Computed values

SCAN+rVV10 run on Zr4Si4Se3S (I4mm) finished: volume = 18.3 Å³/atom
DFT-LDA run on PbAlFe2Mn4 (I4/mmm, no. 139) (remark: doubtful: it relaxed to a cell whose proportions differ from the given one's by over 8%) finished: magnetic moment = 1.30 μB/atom
GW (G₀W₀@HSE06) run on chalcopyrite zinc germanium diarsenide, -3% uniaxial strain along [100], other dimensions held finished: calculated smallest direct gap = 1.453 eV [experimental value: unstrained ZnGeAs2 (I-42d): band gap = 1.15 eV]
GGA-PBEsol run on HfZnO3 (R3c, no. 161) finished: elastic constant C13 = 121.5 GPa, elastic constant C33 = 248.0 GPa, elastic constant C44 = 76.49 GPa, Poisson's ratio (Hill average) = 0.314, longitudinal speed of sound in a polycrystal = 5.780 km/s, transverse speed of sound in a polycrystal = 3.012 km/s
r2SCAN meta-GGA run on Pb3SnS4 (R-3m) finished: volume = 26.1 Å³/atom
RPA@r2SCAN run on InSc3N4 (P-43m, no. 215) finished: formation energy = -1.28 eV/atom
r2SCAN+D3(BJ) run on Ga2TeS (R3m, no. 160), at 1 GPa finished: volume = 25.0 Å³/atom
GGA-PBEsol run on SnNaKF6 (P312, no. 149), on the lattice of KNaTiF6 finished: calculated band gap = 5.65 eV